DFT results

* monoclinic Ni1 Si2 V2 (C2/m, No. 12), iron on the nickel site, 1/6 substitution: LDA (remark: doubtful: it includes the strain energy of another functional's geometry) substitutional energy 0.61 eV
* trigonal Al9 Pd13 (P-3m1, No. 164), zinc on the aluminum site (site 1 of 3), 1/18 substitution: r2SCAN+rVV10 (remark: doubtful: it includes the strain energy of another functional's geometry) substitutional energy 0.66 eV
* Ti2GaC MAX phase (P63/mmc, No. 194), bismuth on the titanium site, 1/16 substitution: PET-MAD-S 1.6 (machine-learned potential) substitutional energy 5.19 eV
* pyrite-type PdN2 (Pa-3), Ru substituting for Pd, 1 in 16: r2SCAN+D3(BJ)-ATM+SOC (remark: doubtful: it includes the strain energy of another functional's geometry) substitutional energy 0.30 eV
* δ-elemental chromium, antimony at a substitutional site (14-fold site), 1/32 substitution: rev-vdW-DF2 (remark: doubtful: it includes the strain energy of another functional's geometry) substitutional energy 1.45 eV
* trigonal Hf1 N2 Zn1 (P3m1, No. 156), silicon on the nitrogen site (6-fold site), 1/18 substitution: optB86b-vdW (remark: doubtful: it includes the strain energy of another functional's geometry) substitutional energy 4.61 eV
* monoclinic Ga3 In3 S2 Te4 (Cm, No. 8), lead on the gallium site (site 2 of 3), 1/9 substitution: r2SCAN+SOC (remark: doubtful: it includes the strain energy of another functional's geometry) substitutional energy 0.87 eV
* trigonal As1 Ga2 In1 N2 (P3m1, No. 156), europium on the indium site (site 2 of 2), 1/8 substitution: r2SCAN (remark: doubtful) substitutional energy -1.72 eV
* hexagonal Ga1 N1 Ti2 (P63/mmc, No. 194), indium on the titanium site, 1/16 substitution: HSE06 substitutional energy 4.20 eV
* trigonal Al2 Ni1 Ti1 (P3m1, No. 156), gold on the nickel site, 1/9 substitution: PBEsol substitutional energy 0.19 eV
* MgPd9Cu2 (P4/mmm), Ag substituting for Cu, 1 in 8: HSE06 substitutional energy 0.26 eV
* cubic Ir1 Sc2 (Fd-3m, No. 227), hafnium on the scandium site (6-fold site), 1/16 substitution: r2SCAN substitutional energy -0.19 eV
* trigonal Mg3 Nb6 O11 (P-3m1, No. 164), calcium on the magnesium site (4-fold site), 1/6 substitution: LDA (remark: doubtful: it includes the strain energy of another functional's geometry) substitutional energy -0.46 eV
* orthorhombic Ni3 Y1 Zn2 (Cmmm, No. 65), titanium on the yttrium site, 1/6 substitution: r2SCAN+SOC substitutional energy 1.35 eV
* orthorhombic S3 Se1 Sn1 Ti1 (Imm2, No. 44), tellurium on the selenium site, 1/6 substitution: HSE06 substitutional energy 0.60 eV
* Sr2NiZn2P3 (P63/mmc), Ba substituting for Sr, 1 in 12: PBEsol substitutional energy 0.30 eV
* macedonite (lead titanium oxide), antimony on the lead site, 1/8 substitution: MACE-MPA-0+D3(BJ) (machine-learned potential) substitutional energy 0.69 eV
* TiO2-II (Pbcn), La substituting for Ti, 1 in 8: r2SCAN (remark: doubtful) substitutional energy 2.84 eV
* La2RuNi3 (R-3m), Ca substituting for La, 1 in 8: r2SCAN+SOC substitutional energy 0.56 eV
* rhombohedral Sb2 Se2 Te1 (R3m, No. 160), arsenic on the antimony site (next to 3 Se and 3 Te), 1/14 substitution: rev-vdW-DF2 (remark: doubtful: it includes the strain energy of another functional's geometry) substitutional energy 0.35 eV
* triclinic Cd6 S4 Se1 Te1 (P1, No. 1), indium on the cadmium site (next to 2 S, 1 Se and 1 Te), 1/12 substitution: PBEsol substitutional energy 0.74 eV
* Pt2BiSe3 (R-3m), In substituting for Bi, 1 in 4: rev-vdW-DF2 (remark: doubtful: it includes the strain energy of another functional's geometry) substitutional energy -0.62 eV
* tetragonal titanium disulphide (I41/amd, No. 141), palladium on the titanium site, 1/8 substitution: LDA (remark: doubtful: it includes the strain energy of another functional's geometry) substitutional energy 3.81 eV
* hexagonal Au1 P1 Sr1 (P-6m2, No. 187), barium on the strontium site (site 1 of 2), 1/12 substitution: r2SCAN-L (remark: doubtful: it includes the strain energy of another functional's geometry) substitutional energy 0.00 eV